First-principles data

## GeSiO<sub>4</sub> [C222<sub>1</sub>], (110) facet, d<sub>slab</sub> = 15.2 Å
HSE06@PBE results
conduction band minimum below the vacuum level: 3.8 eV

## MgGeN<sub>2</sub> [P3m1], (11-20) facet, d<sub>slab</sub> = 4.8 Å
HSE06@PBE results
conduction band minimum below the vacuum level: 4.1 eV